Computed values

r2SCAN, against HSE06's band edges predicts that the point defect Ir_Cu in GaIn₂Cu₃Se₆ (C2, No. 5) has a donor ionization energy ΔED from the conduction band edge of 0.21 eV, a deepest defect level measured from the nearest band edge of 0.21 eV, a defect PL peak position of 0.47 eV and a classical carrier capture barrier ΔEb of 0.21 eV. r2SCAN, against HSE06's band edges predicts that Hg on Al's site in InAl3P4 (P-43m) has a donor ionization energy ΔED from the conduction band edge of 2.13 eV, an acceptor charge transition level referenced to the VBM of 0.64 eV, a deepest defect level measured from the nearest band edge of 0.64 eV, a defect PL peak position of 1.66 eV and a classical carrier capture barrier ΔEb of 6.29 eV. a hydrogen-like model (on r2SCAN's band mass) predicts that the point defect Cᵢ in rutile SnO₂ (remark: a hydrogen-like estimate) has a donor ionization energy ΔED from the conduction band edge of 0.03 eV. r2SCAN+rVV10, against HSE06's band edges predicts that Sb on Ge's site in PdGeS3 (C2/m) has a donor ionization energy ΔED from the conduction band edge of 0.92 eV, an acceptor charge transition level referenced to the VBM of 1.80 eV and a deepest defect level measured from the nearest band edge of 0.92 eV. r2SCAN, against HSE06's band edges gives the point defect Agᵢ in cubic pyrochlore Sc₂Ge₂O₇ a donor ionization energy ΔED from the conduction band edge of 0.71 eV, an acceptor charge transition level referenced to the VBM of 4.90 eV and a deepest defect level measured from the nearest band edge of 1.10 eV. r2SCAN, against HSE06's band edges gives the point defect Cuᵢ in Ga₂SiSe (I4̄2d, No. 122) a donor ionization energy ΔED from the conduction band edge of 0.05 eV and a deepest defect level measured from the nearest band edge of 0.05 eV. r2SCAN+rVV10, against HSE06's band edges predicts that the point defect Sn_Te in ordered Mg₀.₇₅Zn₀.₂₅Te (P4̄3m, No. 215) has a donor ionization energy ΔED from the conduction band edge of 1.96 eV, an acceptor charge transition level referenced to the VBM of 1.77 eV and a deepest defect level measured from the nearest band edge of 1.05 eV. r2SCAN, against HSE06's band edges predicts that the point defect Auᵢ in MgSr₃Si₂O₈ (C2/c, No. 15) has a donor ionization energy ΔED from the conduction band edge of 2.60 eV, a deepest defect level measured from the nearest band edge of 2.60 eV and an acceptor charge transition level referenced to the VBM of 3.98 eV. r2SCAN+rVV10, against HSE06's band edges gives the point defect Cr_Zn in ordered Cd₀.₂Zn₀.₈Te₀.₈Se₀.₂ (Imm2, No. 44) a donor ionization energy ΔED from the conduction band edge of 1.65 eV, an acceptor charge transition level referenced to the VBM of 1.35 eV and a deepest defect level measured from the nearest band edge of 0.68 eV. r2SCAN, against HSE06's band edges gives interstitial S in beta-Y2Si2O7 (C2/m) a donor ionization energy ΔED from the conduction band edge of 4.15 eV, an acceptor charge transition level referenced to the VBM of 3.84 eV and a deepest defect level measured from the nearest band edge of 2.76 eV. r2SCAN, against HSE06's band edges predicts that the point defect Cr_Cu in ZnCu₂SiSe₂S₂ (C2, No. 5) has a donor ionization energy ΔED from the conduction band edge of 1.09 eV, a deepest defect level measured from the nearest band edge of 0.97 eV, a defect PL peak position of 0.93 eV and a classical carrier capture barrier ΔEb of 1.34 eV. r2SCAN, against HSE06's band edges gives the point defect Ge_N in orthorhombic SnZnN₂ (Pna2₁, No. 33) a donor ionization energy ΔED from the conduction band edge of 0.37 eV and a deepest defect level measured from the nearest band edge of 0.52 eV.